First-principles data

Task: estimate the r²SCAN result for an O atom (bonded to 3 In and 1 Zn; 3.04 Å from the defect) at an O vacancy holding one H (charge +1; as H on metal; the missing O was bonded to 2 In, 1 Ga and 1 Zn; nearest metals Ga at 1.8 Å, In at 2.2 Å, In at 2.3 Å, Zn at 2.4 Å and In at 3.6 Å) in amorphous phase of InGaZnO<sub>4</sub> (270 K/ps quench) (remark: not checked against measurements; a learned potential made the glass; without the cell's charged background, about 0.2 eV higher per unit of positive charge; with the core hole its sign may differ).
Answer: initial-state O 1s core-level shift (CLS) from the mean O binding energy in the defect-free film -0.11 eV and change in the atom's initial-state O 1s binding energy on introducing the defect 0.27 eV